Computed values

1. Mo₃S₂SeTe₃ [Cm], at 6 GPa: HISS calculated direct gap Eg,dir 1.470 eV